Computed values

compound & space group & system & method & remark & ΔH_f [eV/atom] & measured \\
\hline
Al3GaO6 & Cm & - & revPBE & doubtful: it includes the strain energy of another functional's geometry & -2.44 & - \\
Zn3Ba3As2TeO14 & P321, #150 & - & DFT-PBE & - & -1.87 & - \\
W2CsO6 & Fd-3m, #227 & - & DFT-PBEsol & - & -2.24 & - \\
SiO2 & P1, #1 & - & rVV10 & doubtful: it includes the strain energy of another functional's geometry & -2.81 & SiO2 (alpha quartz, P3121): formation enthalpy -910.94 kJ/mol \\
Al2Ga2SiGeO10 & P1, #1 & - & MACE-MPA-0 (machine-learned potential) & - & -2.52 & - \\
InTe & P-6m2, #187 & atomically thin sheet, 1 layer thick & optB86b-vdW & doubtful: it includes the strain energy of another functional's geometry & -0.21 & - \\
NbTa5O15 & P1, #1 & - & DFT-PBEsol & - & -2.82 & - \\
TaNa2SbO6 & P2_1/c, #14 & - & DFT-PBE & - & -2.12 & - \\
PdTeSe & P3m1, #156 & - & DFT-PBEsol & - & -0.33 & - \\
WGeSi & P4/nmm, #129 & - & DFT-PBEsol & - & -0.23 & - \\
In2CS & P3m1, #156 & - & DFT-PBE & - & 0.23 & - \\
HfRb2I2Cl4 & I4/mmm, #139 & - & DFT-PBE & - & -1.79 & - \\